Computed values

* the reaction SiN(C(CH3)(NCH(CH3)2))(CH(CH3)2)* → iPr-amd* + Si* on Co/Si-terminated CoSi2(110), iPr-amd: N,N'-diisopropylacetamidinate: r2SCAN+rVV10//rev-vdW-DF2 (remark: not checked against measurements) energy of reaction with all species adsorbed separately 0.32 eV
* the reaction AlH(N(CH3)2)2* → AlH(N(CH3)2)* + N(CH3)2* on Al-terminated NiAl(100): optB88-vdW//rev-vdW-DF2 (remark: this method puts whole depositions too far uphill) energy of reaction with all species adsorbed separately 0.14 eV
* reaction Zr(CH3)2Cp2* → Zr(CH2)(CH3)Cp2* + H* on Si-terminated ZrSi2(021) (axes c < a < b): optB88-vdW//rev-vdW-DF2 (remark: this method puts whole depositions too far uphill) energy of reaction with all species adsorbed separately -0.93 eV
* fluorinated silicate glass (SiOF) containing 7 at.% F (Si36F8O68 cell), reaction Si-O + HBr → Si-Br + H-O of one molecule with one Si-O bond, at one 1.59 Å bond picked as typical, with the attacked Si bonded to 1 F and 3 O, and the leaving O to 2 Si at an angle of 153° to the bond: r2SCAN+rVV10 (remark: this method missed its lab check on reaction energies; the glass is a bond-switching model; the attacked bond doesn't fully break) E(product) − E(empty glass) − E(free molecule) 1.15 eV